DFT results

Formula & Case & Method & Remark & Result \\
\hline
inward diffusion of B at the Mo/Si-terminated tetragonal MoSi2(110) surface & 1.9 B atoms/nm², from its most stable site on the surface to that up to 2.15 Å deep & r2SCAN+rVV10 + harmonic transition-state theory on rescaled rev-vdW-DF2 geometries and vibrations & not checked against measurements; the highest saddle may be that of a move along the surface; the saddle leads to a state with a displaced host atom & base-10 logarithm of the rate constant in s⁻¹ at 200 °C 10.2; base-10 logarithm of the rate constant in s⁻¹ at 300 °C 10.7; base-10 logarithm of the rate constant in s⁻¹ at 400 °C 11.0 \\
N diffusion into the Si-terminated ZrSi$_2$(021) surface & axes c < a < b, the most weakly bound atom of an adsorbed layer of 9.8 N atoms/nm² (6 per cell), with the others left on the surface, from its most stable site up to 2.58 Å deep to that 2.58 to 5.16 Å deep & RPBE + harmonic transition-state theory on rescaled rev-vdW-DF2 geometries and vibrations & not checked against measurements; the layer reconstructs the surface, and other reconstructions may be lower; metastable, as a structure with one of the layer's atoms under the surface lies lower & base-10 logarithm of the rate constant in s⁻¹ at 200 °C -10.8; base-10 logarithm of the rate constant in s⁻¹ at 300 °C -6.6; base-10 logarithm of the rate constant in s⁻¹ at 400 °C -3.7 \\
inward diffusion of F at the Co/Si-terminated CoSi2(110) surface & the most weakly bound atom of an adsorbed layer of 9.9 F atoms/nm² (8 per cell), with the others left on the surface, from its most stable site up to 2.15 Å deep to that 2.15 to 4.3 Å deep & RPBE + harmonic transition-state theory on rescaled rev-vdW-DF2 geometries and vibrations & not checked against measurements; the shallow and deep sites lie at nearly one depth; the layer reconstructs the surface, and other reconstructions may be lower & base-10 logarithm of the rate constant in s⁻¹ at 200 °C 6.4; base-10 logarithm of the rate constant in s⁻¹ at 300 °C 7.5; base-10 logarithm of the rate constant in s⁻¹ at 400 °C 8.3 \\
hydrogen diffusion from below toward the Mo(111) surface & initial state: most stable subsurface site down to 2.15 Å, final state: most stable surface site, 1.9 H atoms nm⁻², tunneling excluded & rev-vdW-DF2 + harmonic transition-state theory & this method missed its lab check; run without spin, though it may be magnetic & base-10 logarithm of the rate constant in s⁻¹ at 200 °C 9.2; base-10 logarithm of the rate constant in s⁻¹ at 300 °C 9.9; base-10 logarithm of the rate constant in s⁻¹ at 400 °C 10.4 \\
inward transport of hydrogen atoms at the (111)-oriented platinum surface & weakest-bound adatom at 10.6 H/nm² coverage (5 per cell), other adatoms staying on the surface, most stable surface site → most stable site within 2.15 Å below the surface, tunneling neglected & RPBE + harmonic transition-state theory on rescaled rev-vdW-DF2 geometries and vibrations & not checked against measurements & base-10 logarithm of the rate constant in s⁻¹ at 200 °C 4.9; base-10 logarithm of the rate constant in s⁻¹ at 300 °C 6.3; base-10 logarithm of the rate constant in s⁻¹ at 400 °C 7.3 \\
inward transport of nitrogen atoms at the (10-11)-oriented ruthenium surface & N coverage 1.5 atoms/nm², from the most stable surface site to the most stable subsurface site up to 2.15 Å deep & RPBE + harmonic transition-state theory on rescaled rev-vdW-DF2 geometries and vibrations & the same calculation in rev-vdW-DF2 missed its lab check & base-10 logarithm of the rate constant in s⁻¹ at 200 °C -11.1; base-10 logarithm of the rate constant in s⁻¹ at 300 °C -6.9; base-10 logarithm of the rate constant in s⁻¹ at 400 °C -4.0 \\
outward diffusion of O at the Sc-terminated ScSi(010) surface & axes c < a < b, the most weakly bound atom of an adsorbed layer of 10.3 O atoms/nm² (6 per cell), with the others left on the surface, from its most stable site 2.15 to 4.3 Å deep to that up to 2.15 Å deep & r2SCAN+rVV10 + harmonic transition-state theory on rescaled rev-vdW-DF2 geometries and vibrations & not checked against measurements; a whole plane shifted sideways, so it may depend on the slab's size; the saddle leads to a state with a displaced host atom & base-10 logarithm of the rate constant in s⁻¹ at 200 °C 2.8; base-10 logarithm of the rate constant in s⁻¹ at 300 °C 4.5; base-10 logarithm of the rate constant in s⁻¹ at 400 °C 5.8 \\
amorphous Ta3N5 & reaction Ta-N + CH3OH → Ta-OCH3 + H-N of one molecule with one Ta-N bond, at one 1.98 Å bond picked for a low transition state, with the attacked Ta bonded to 5 N, and the leaving N to 3 Ta at angles of 95° and 159° to the bond & transition-state theory on r2SCAN+rVV10 & not checked against measurements; a learned potential made the glass; other bonds change too; the search is unsure in glasses with a metal; includes the molecule's move from another atom, where it may react more easily; the attacked bond doesn't fully break; no tunnelling or back reaction & log₁₀ k (k in s⁻¹, from the reactant complex, 400 °C) 10.0; log₁₀ k (k in s⁻¹, from the reactant complex, 900 °C) 11.5 \\
outward diffusion of N at the Si/Ti-terminated C54-TiSi2(131) surface & axes a < b < c, 1.4 N atoms/nm², from its most stable site up to 2.15 Å deep to that on the surface & rev-vdW-DF2 + harmonic transition-state theory & not checked against measurements; almost no barrier, so only a formal rate & base-10 logarithm of the rate constant in s⁻¹ at 200 °C 12.9; base-10 logarithm of the rate constant in s⁻¹ at 300 °C 12.9; base-10 logarithm of the rate constant in s⁻¹ at 400 °C 12.9 \\
boron diffusion from below toward the W(100) surface & B areal density 1.2 nm⁻², from the energetically preferred site 2.15–4.3 Å below the surface to that in the top 2.15 Å & BEEF-vdW + harmonic transition-state theory on rescaled rev-vdW-DF2 geometries and vibrations & not checked against measurements; a lower route may have been missed & base-10 logarithm of the rate constant in s⁻¹ at 200 °C -6.1; base-10 logarithm of the rate constant in s⁻¹ at 300 °C -2.7; base-10 logarithm of the rate constant in s⁻¹ at 400 °C -0.3 \\
inward transport of hydrogen atoms at the (0001)-oriented titanium surface & H areal density 1.9 nm⁻², initial state: most stable subsurface site ≤ 2.15 Å deep, final state: most stable site 2.15–4.3 Å deep, no tunneling & rev-vdW-DF2 + harmonic transition-state theory & this method missed its lab check; magnetic, but relaxed without spin & base-10 logarithm of the rate constant in s⁻¹ at 200 °C 8.4; base-10 logarithm of the rate constant in s⁻¹ at 300 °C 9.2; base-10 logarithm of the rate constant in s⁻¹ at 400 °C 9.8 \\
amorphous phase of Hf$_2$Si$_2$O$_5$N$_2$ & reaction Si-O + H2 → Si-H + H-O of one molecule with one Si-O bond, at a typical Si–O–Si linkage of 132°, breaking bond 1.63 Å, target Si bonded to 1 O and 3 N, leaving O to 2 Si & transition-state theory on r2SCAN+rVV10 & not checked against measurements; a learned potential made the glass; may be several orders of magnitude too high; the search is unsure in glasses with a metal; the highest of 2 saddles; rough, as the saddle's unstable mode wasn't resolved; the attacked bond doesn't fully break; a higher saddle may lie on the way; the search may have missed a lower form; no tunnelling or back reaction & log₁₀ k (k in s⁻¹, from the reactant complex, 25 °C) -32.9; common logarithm of the rate per bond in s⁻¹ at sorption equilibrium with 1 bar of gas at 25 °C -35.9 \\
inward diffusion of H at the Cu(100) surface & the most weakly bound atom of an adsorbed layer of 15.4 H atoms/nm² (9 per cell), with the others left on the surface, from its most stable site up to 2.15 Å deep to that 2.15 to 4.3 Å deep, no tunneling & RPBE + harmonic transition-state theory on rescaled rev-vdW-DF2 geometries and vibrations & not checked against measurements; a host atom moved far off its site; metastable, as a structure with another adatom moved lies lower; the saddle leads to a state with another adatom moved & base-10 logarithm of the rate constant in s⁻¹ at 200 °C 5.0; base-10 logarithm of the rate constant in s⁻¹ at 300 °C 6.4; base-10 logarithm of the rate constant in s⁻¹ at 400 °C 7.3 \\
outward diffusion of F at the Si-terminated tetragonal WSi2(112) surface & the most weakly bound atom of an adsorbed layer of 4.8 F atoms/nm² (4 per cell), with the others left on the surface, from its most stable site 2.15 to 4.3 Å deep to that up to 2.15 Å deep & r2SCAN+rVV10 + harmonic transition-state theory on rescaled rev-vdW-DF2 geometries and vibrations & not checked against measurements; metastable, as a structure with a displaced host atom lies lower & base-10 logarithm of the rate constant in s⁻¹ at 200 °C 2.4; base-10 logarithm of the rate constant in s⁻¹ at 300 °C 4.2; base-10 logarithm of the rate constant in s⁻¹ at 400 °C 5.6 \\
diffusion of N toward the bulk at the Ni/Si-terminated NiSi(010) surface & b < a < c, N coverage 1.7 nm⁻², from the lowest-energy adsorption site to the lowest-energy site at depth ≤ 2.15 Å & RPBE + harmonic transition-state theory on rescaled rev-vdW-DF2 geometries and vibrations & not checked against measurements; a whole plane shifted sideways, so it may depend on the slab's size & base-10 logarithm of the rate constant in s⁻¹ at 200 °C -9.8; base-10 logarithm of the rate constant in s⁻¹ at 300 °C -5.8; base-10 logarithm of the rate constant in s⁻¹ at 400 °C -3.0 \\
glassy SiO$_2$ of low density & reaction Si-O + HCl → Si-Cl + H-O of one molecule with one Si-O bond, for one representative 1.63 Å Si–O bond, attacked Si coordinated by 4 O, leaving O by 2 Si, Si–O–Si angle 127° & transition-state theory on r2SCAN+rVV10 & not checked against measurements; the glass is a bond-switching model; may be several orders of magnitude too high; rough, as the saddle's unstable mode wasn't resolved; no tunnelling or back reaction & log₁₀ k (k in s⁻¹, from the reactant complex, 25 °C) -24.3; common logarithm of the rate per bond in s⁻¹ at sorption equilibrium with 1 bar of gas at 25 °C -24.8 \\
inward diffusion of Cl at the Al-terminated γ-TiAl(110) surface & indices of the four-atom cell, 1.5 Cl atoms/nm², from its most stable site up to 2.15 Å deep to that 2.15 to 5 Å deep & BEEF-vdW + harmonic transition-state theory on rescaled rev-vdW-DF2 geometries and vibrations & not checked against measurements; metastable, as a structure with a displaced host atom lies lower; a lower minimum on the outer side makes the barrier from there higher; the saddle leads to a state with a displaced host atom & base-10 logarithm of the rate constant in s⁻¹ at 200 °C -7.0; base-10 logarithm of the rate constant in s⁻¹ at 300 °C -3.5; base-10 logarithm of the rate constant in s⁻¹ at 400 °C -1.0 \\
glassy SiO_x at x = 1.5 (Si$_{44}$O$_{66}$ structural model) & reaction Si-O + H2 → Si-H + H-O of one molecule with one Si-O bond, single 1.66 Å Si-O bond singled out for a low TS, attacked Si center bearing 3 O and 1 Si, outgoing O attached to 2 Si with its other bond 121° from the one that breaks & transition-state theory on r2SCAN+rVV10 & not checked against measurements; the glass is a bond-switching model; may be several orders of magnitude too high; no tunnelling or back reaction & log₁₀ k (k in s⁻¹, from the reactant complex, 25 °C) -22.9; common logarithm of the rate per bond in s⁻¹ at sorption equilibrium with 1 bar of gas at 25 °C -27.1 \\
migration of atomic boron into the Rh(211) stepped surface & 1.4 B/nm², most stable site at depth ≤ 2.15 Å → most stable site at 2.15–4.3 Å depth & r2SCAN+rVV10 + harmonic transition-state theory on rescaled rev-vdW-DF2 geometries and vibrations & not checked against measurements; the slab may have a lower magnetic state & base-10 logarithm of the rate constant in s⁻¹ at 200 °C -12.0; base-10 logarithm of the rate constant in s⁻¹ at 300 °C -7.6; base-10 logarithm of the rate constant in s⁻¹ at 400 °C -4.5 \\
amorphous phase of Al$_2$SiO$_5$ & reaction Al-O + HCl → Al-Cl + H-O of one molecule with one Al-O bond, for one 1.81 Å Al–O linkage taken as typical, its attacked Al having 4 bonds to O and its outgoing O having 1 to Si and 2 to Al, at 112° and 122° to the linkage & transition-state theory on r2SCAN+rVV10 & not checked against measurements; a learned potential made the glass; other bonds change too; may be several orders of magnitude too high; the search is unsure in glasses with a metal; includes the molecule's move from another atom, where it may react more easily; no tunnelling or back reaction & log₁₀ k (k in s⁻¹, from the reactant complex, 25 °C) -22.4 \\
outward migration of fluorine at the Si/Ti-terminated (0001) surface of Ti$_5$Si$_3$ & weakest-bound F_ads of 5 per cell (10.4 atoms nm⁻²), starting 2.15–4.3 Å below the surface and ending in the first 2.15 Å below it, both at minimum-energy sites, coadsorbates staying on the surface & rev-vdW-DF2 + harmonic transition-state theory & not checked against measurements & base-10 logarithm of the rate constant in s⁻¹ at 200 °C 1.2; base-10 logarithm of the rate constant in s⁻¹ at 300 °C 3.1; base-10 logarithm of the rate constant in s⁻¹ at 400 °C 4.5 \\
amorphous Si2N2O & reaction Si-O + H2S → Si-SH + H-O of one molecule with one Si-O bond, at one 1.63 Å bond picked for a low transition state, with the attacked Si bonded to 3 O and 1 N, and the leaving O to 2 Si at an angle of 122° to the bond & transition-state theory on r2SCAN+rVV10 & not checked against measurements; a learned potential made the glass; may be several orders of magnitude too high; the attacked bond doesn't fully break; no tunnelling or back reaction & log₁₀ k (k in s⁻¹, from the reactant complex, 25 °C) -5.3; common logarithm of the rate per bond in s⁻¹ at sorption equilibrium with 1 bar of gas at 25 °C -15.3 \\
Si$_{46}$N$_{32}$C$_{26}$H$_{28}$ model of a-SiCN:H at 21 at% H & reaction Si-H + HBr → Si-Br + H2 of one molecule with one Si-H bond, for one representative 1.5 Å bond, attacked Si with Si–H 1.50 Å and Si–C 1.82, 1.84 and 1.88 Å, leaving H bonded to 1 Si & transition-state theory on r2SCAN+rVV10 & not checked against measurements; the glass is a bond-switching model; other bonds change too; this glass's gap and easiest reactions may be those of defects; may be several orders of magnitude too high; no tunnelling or back reaction & log₁₀ k (k in s⁻¹, from the reactant complex, 25 °C) 7.0; common logarithm of the rate per bond in s⁻¹ at sorption equilibrium with 1 bar of gas at 25 °C -19.2 \\
amorphous phase of Nb$_2$O$_5$ & reaction Nb-O + CH3OH → Nb-OCH3 + H-O of one molecule with one Nb-O bond, for one representative 2.05 Å Nb–O bond, attacked Nb coordinated by 7 O, leaving O by 2 Nb, Nb–O–Nb angle 110° & transition-state theory on r2SCAN+rVV10 & not checked against measurements; a learned potential made the glass; other bonds change too; may be several orders of magnitude too high; the search is unsure in glasses with a metal; includes the molecule's move from another atom, where it may react more easily; the attacked bond doesn't fully break; no tunnelling or back reaction & log₁₀ k (k in s⁻¹, from the reactant complex, 25 °C) -8.7 \\
outward diffusion of N at the stepped Ir(211) surface & the most weakly bound atom of an adsorbed layer of 9.6 N atoms/nm² (7 per cell), with the others left on the surface, from its most stable site up to 2.15 Å deep to that on the surface & BEEF-vdW + harmonic transition-state theory on rescaled rev-vdW-DF2 geometries and vibrations & not checked against measurements & base-10 logarithm of the rate constant in s⁻¹ at 200 °C 8.7; base-10 logarithm of the rate constant in s⁻¹ at 300 °C 9.5; base-10 logarithm of the rate constant in s⁻¹ at 400 °C 10.0 \\
outward diffusion of H at the Al-terminated θ-CuAl2(001) surface & 1.4 H atoms/nm², from its most stable site up to 2.15 Å deep to that on the surface, no tunneling & rev-vdW-DF2 + harmonic transition-state theory & not checked against measurements & base-10 logarithm of the rate constant in s⁻¹ at 200 °C 9.5; base-10 logarithm of the rate constant in s⁻¹ at 300 °C 10.2; base-10 logarithm of the rate constant in s⁻¹ at 400 °C 10.7 \\
C in-diffusion at MnP-type RhSi(011) terminated by Si & axes b < a < c, 1.3 C atoms/nm², from its most stable site up to 2.15 Å deep to that 2.15 to 4.3 Å deep & r2SCAN+rVV10 + harmonic transition-state theory on rescaled rev-vdW-DF2 geometries and vibrations & not checked against measurements & base-10 logarithm of the rate constant in s⁻¹ at 200 °C -0.2; base-10 logarithm of the rate constant in s⁻¹ at 300 °C 2.2; base-10 logarithm of the rate constant in s⁻¹ at 400 °C 3.8 \\
amorphous CaMgSi2O6 & reaction Mg-O + NH3 → Mg-NH2 + H-O of one molecule with one Mg-O bond, at one 2.01 Å bond picked for a low transition state, with the attacked Mg bonded to 4 O, and the leaving O to 1 Si, 2 Mg and 1 Ca at angles of 87°, 113° and 126° to the bond & transition-state theory on r2SCAN+rVV10 & not checked against measurements; a learned potential made the glass; other bonds change too; may be several orders of magnitude too high; the search is unsure in glasses with a metal; rough, as the saddle's unstable mode wasn't resolved; no tunnelling or back reaction & log₁₀ k (k in s⁻¹, from the reactant complex, 25 °C) -10.0; common logarithm of the rate per bond in s⁻¹ at sorption equilibrium with 1 bar of gas at 25 °C -10.7 \\